First-principles data

DFT (PBEsol) run on Zr5Cu3 [P4/mmm], neutral Cu vacancy (12-fold site), 32-atom cell, Cu-rich (remark: doubtful: the cells may differ in a second way, such as a distortion that only some of them made, so their differences needn't come from the stated change) finished: defect formation energy = 1.1 eV
mBEEF run on BaMgPdAl intermetallic [R3m], (11-20) slab, 11.2 Å slab finished: density of states within about 0.2 eV of the Fermi level = 0.723 states/eV per atom
PET-MAD-S 1.6 (machine-learned potential) run on cadmium mercury telluride (CdHg4Te5) [Imm2] finished: volume = 35 Å³ per atom
MS0 run on Fe3Co3Ni4 intermetallic [P3m1] finished: density of states within about 0.4 eV of the Fermi level = 0.747 states/eV per atom, spin polarisation near the Fermi level = -55.07 %, largest spin moment on one atom = 2.685 μB
r2SCAN meta-GGA run on YbBO3 [R-3c], neutral Yb vacancy, 40 atoms per supercell (remark: 4f levels left out; 4f moments left out) finished: net spin moment of the cell = 3 μB, largest spin moment on one atom = 0.312 μB
rVV10 run on Sb4Te2S [R-3m], neutral Sb on the Te site, 28-atom supercell, referenced to the pure elements finished: defect formation energy = 0.4 eV
rVV10 run on CrSeBr [Pmmn], atomically thin sheet, 2 monolayers finished: ionization potential = 5.9 eV
vdW-DF2 run on scandium aluminum nitride (Sc7AlN8) [P2/m] finished: calculated widest gap near the Fermi level = 0.263 eV, calculated gap between filled and empty levels = 0.263 eV
HSE06 hybrid DFT run on Ga2BN3 [Imm2] finished: calculated band gap = 4.1 eV
HSE06 hybrid DFT run on La3CoBi intermetallic [I4/mcm] (remark: doubtful: it includes the strain energy of another functional's geometry) finished: energy of formation = -0.5 eV per atom
HSE06 hybrid DFT run on AsP3 [R3] finished: bulk modulus = 43 GPa
HISS run on HgZn4S3Te2 [Cm] (remark: doubtful) finished: hole mass (harmonic mean over directions) = 0.309 m_e
HSE06 hybrid DFT run on Ga15SeN16 [R3m] finished: calculated widest gap near the Fermi level = 1.382 eV, calculated gap between filled and empty levels = 1.382 eV, largest spin moment on one atom = 0.438 μB
DFT (PBEsol) run on potassium zirconium tantalum oxide (K2ZrTaO6) [Fm-3m], neutral N interstitial, 30-atom supercell, referenced to the pure elements finished: defect formation energy = 0.4 eV
HSE06 hybrid DFT run on cadmium mercury zinc sulfide (CdHg2Zn2S5) [Cm] finished: volume = 23 Å³ per atom
DFT-LDA run on TiZnBi intermetallic [I4/mmm], (100) slab, 12.5 Å slab finished: density of states within about 0.2 eV of the Fermi level = 0.838 states/eV per atom
r2SCAN meta-GGA run on Sc3Ir2NiSn3 intermetallic [P31m], neutral Sc on the Ir site, 27 atoms per supercell finished: mean outward shift of the defect site's first shell of neighbours = 0.143 Å, largest shift of a host atom = 0.320 Å
optB86b-vdW run on SrRu2SiP [I4mm] finished: density of states within about 0.2 eV of the Fermi level = 0.448 states/eV per atom
r2SCAN+SOC run on Ta5Rh4Pd intermetallic [P4/mmm], (101) slab, 8.4 Å slab (remark: doubtful: it includes the strain energy of another functional's geometry) finished: surface energy = 2.8 J/m²
DFT (PBEsol) run on Ba2SrCl6 [Immm] (remark: doubtful) finished: hole mass (harmonic mean over directions) = 1.149 m_e
DFT (PBEsol) run on AuSnAs [P3m1], (11-20) surface, 3.9 Å film finished: surface energy = 0.6 J/m²
r2SCAN meta-GGA run on hafnium zirconium niobium sulfide (HfZrNbS6), neutral Hf vacancy in a sheet, 36 atoms per supercell finished: density of states within about 0.4 eV of the Fermi level = 0.024 states/eV per atom
BEEF-vdW run on InGaP2 [R-3m], neutral In-on-P antisite (next to 1 P), 32-atom cell, from the pure elements (remark: doubtful) finished: defect formation energy = 1.5 eV
r2SCAN+rVV10 run on Na2SrSnCl6 [R3], Zn substituting for Na (site 1 of 2), 1 in 8 finished: substitution energy = 3.9 eV
r2SCAN meta-GGA run on HfMn2O3 [P-62c] finished: density = 8.040 g/cm³, mean distance to the nearest neighbour = 2.105 Å, lattice constant a = 5.217 Å, lattice constant c = 5.895 Å, mean distance from Hf to its 3 nearest neighbours = 2.175 Å, mean distance from Mn to its 3 nearest neighbours = 2.122 Å
DFT-LDA run on Zr3AlO [Cmcm], neutral H interstitial, 30-atom cell, from the pure elements (remark: doubtful: it includes the strain energy of another functional's geometry) finished: defect formation energy = -1.0 eV
optB88-vdW run on niobium carbide (Nb2C) [P-3m1], (11-20) slab, 7.8 Å slab finished: density of states within about 0.2 eV of the Fermi level = 0.616 states/eV per atom
HSE06 hybrid DFT run on lutetium vanadium oxide (LuVO4), (001) thin film, approximately 8 Å thick, indexed in the unit cell of the ordered structure finished: electron affinity = 4.5 eV
HSE06 hybrid DFT run on Ca2MgAu3Al4 intermetallic [C222], Al-site Pb (site 1 of 3), 1 out of 12 finished: substitution energy = 1.1 eV
r2SCAN meta-GGA run on D03 Ta3W(110) surface, 6.9 Å slab finished: density of states within about 0.2 eV of the Fermi level = 1.108 states/eV per atom
SevenNet-l3i5 (machine-learned potential) run on zirconium vanadium manganese germanide (Zr2VMnGe2) [P-4m2], Mn-site Cr, 1 out of 4 finished: substitution energy = 0.3 eV
MEAM (force field) run on CoPt3 [Pmmm], (110) surface, 6.6 Å film finished: surface energy = 1.8 J/m²